Simulation summary

Crystal & Symmetry & Theory & Result \\
\hline
C$_{11}$H$_{13}$ClF$_3$N$_3$O$_4$S$_3$ & Cc, No. 9 & r2SCAN+rVV10 & F 2p orbital occupancy per atom 5.2; mean energy of the filled fluorine 2p states measured from the valence band edge -6.25 eV \\
Hf3CuAu2Al3 & P-62m & r2SCAN meta-GGA & Hf 5d orbital occupancy per atom 3.1; hafnium 5d band centre (filled states only, Fermi level at zero) -2.75 eV; Cu 3d orbital occupancy per atom 9.6; copper 3d band centre (filled states only, Fermi level at zero) -4.42 eV; Au 5d orbital occupancy per atom 9.4; gold 5d band centre (filled states only, Fermi level at zero) -6.18 eV \\